Simulation summary

Compound & Space group & Theory & Average volume per atom [Å³/atom] \\
\hline
cubic KRbNaInF$_{6}$ & F$\bar{4}$3m & PBEsol+D3 & 16 \\